The (10-10) surface of TiMoC2 (R-3m) (3.5 Å film) was studied in N12-SX, where its density of states within about 0.2 eV of the Fermi energy equals 0.287 states/eV per atom.
Within vdW-DF-C09, a Se(As) center in AgIn3As2S2 (P-4m2, no. 115) (1-in-8 replacement) (remark: doubtful: it includes the strain energy of another functional's geometry) is found to have a ΔE_sub of -0.1 eV.
Within HSE12s, A15 Ta3Sn is found to have a density of states within about 0.4 eV of the Fermi energy of 0.828 states/eV per atom.
Within r²SCAN, Ca3Zn11 intermetallic (Immm, no. 71) is found to have a compression modulus of 63 GPa.
Within HSE06, a V(O)⁰ center (site 2 of 3) in strontium aluminum bismuth oxide Sr2AlBiO6 (P21/c, no. 14) (40-atom supercell) is found to have an average outward displacement of the defect's nearest neighbors of 0.028 Å and a displacement d_max of the most displaced host atom of 0.276 Å.
A (001) slab of sodium chloride NaCl (5.6 Å thick) was studied in r²SCAN, where its slab thickness between the outermost nuclei equals 2.913 Å.
Within MVS, a (11-20) slab of cesium thallium oxide CsTlO2 (R-3m, no. 166) (3.5 Å thick) is found to have an electron affinity of 1.8 eV.
Within r2SCAN+SOC, a (10-10) slab of Nb2ZnAl3 intermetallic (P63/mmc, no. 194) (8.9 Å thick) is found to have a density of states within about 0.2 eV of the Fermi energy of 0.506 states/eV per atom.
Within PET-OMat-S (machine-learned potential), Ta4MoW3N4 (I4mm) is found to have a compression modulus of 313 GPa.
A V(Ni)⁰ center (next to 8 Al) in IrPt2Ni3Al6 intermetallic (P4mm, no. 99) (48-atom supercell, referenced to the pure elements) was studied in r²SCAN, where its defect formation energy equals 1.0 eV.
A Ti(i)⁰ center in ordered Hf0.75Ti0.25Se2 (P-3m1, no. 164) (36-atom supercell, referenced to the pure elements) was studied in LDA (remark: doubtful: it includes the strain energy of another functional's geometry), where its defect formation energy equals -1.1 eV.
Within PBEsol, a S(N) center (next to 2 Hf, 2 Nb and 2 Ti) in hafnium titanium niobium nitride HfTi2NbN4 (Cmmm, no. 65) (1-in-16 replacement) is found to have a ΔE_sub of 2.8 eV.
Within HSEsol, a (11-20) slab of potassium iridium sulfide KIrS2 (R-3m, no. 166) (9.3 Å thick) is found to have an electron affinity of 2.9 eV.
A V(F)⁰ center in sodium iridium fluoride Na2IrF6 (P-31m, no. 162) (27-atom supercell, referenced to the pure elements) was studied in r2SCAN+D3(BJ)-ATM, where its defect formation energy equals 4.4 eV.
Within r²SCAN, a (11-20) slab of vanadium aluminum carbide V2AlC (R3m, no. 160) (5.8 Å thick) is found to have a calculated Eg of 0.0 eV. Experiment gives bulk V2AlC (MAX phase) a band gap of 0 eV (metallic, no gap).
A freestanding sheet of niobium titanium telluride NbTi2Te6 (C2/m, no. 12) (2L) was studied in PBEsol+DMFT, where its largest long-lived d-shell local moment in the paramagnetic state equals 0.262 μ_B, its highest instantaneous on-site magnetic moment of the d electrons equals 1.770 μ_B and its quasiparticle mass renormalization equals 1.176.
Within HSE06, Sr2Sc2O5 (C2/m) is found to have a calculated widest gap in the density of states around EF of 5.234 eV and a calculated highest occupied to lowest unoccupied eigenvalue gap of 5.234 eV.
Within r²SCAN, a P(As) center in protactinium arsenide Pa3As4 (I-43d, no. 220) (1-in-16 replacement) is found to have an a of 8.546 Å, an average distance from the dopant site to its 9 nearest neighbors of 3.017 Å and a volumetric strain based on volume per atom of -0.571 %.
A H(i)⁰ center in Ba2MgSeO6 (Fm-3m, no. 225) (40-atom supercell) was studied in BLYP, where its total spin moment ms of the cell equals 0.922 μ_B and its maximum local spin moment equals 0.162 μ_B.
Within LDA, a (11-20) slab of ordered Cd0.8Hg0.2S0.2Te0.8 (R3m, no. 160) (9.0 Å thick) is found to have an ionization energy of 5.5 eV.
ordered GeHf0.5Ti0.5O3 (R3m, no. 160) was studied in HSE06, where its enthalpy of formation equals -2.4 eV/atom.
Within r²SCAN, the rubidium indium phosphide RbInP (C2/m, no. 12) is found to have a mh* (harmonic average over directions) of 0.505 m₀.
Within HSE06, a (11-20) slab of ordered In0.25Al0.75P0.5Sb0.5 (R3m, no. 160) (10.5 Å thick) is found to have an electron affinity of 4.2 eV.
Within r2SCAN+D3(BJ), MoReS3Se (P2/m) is found to have an enthalpy of formation of -0.7 eV/atom.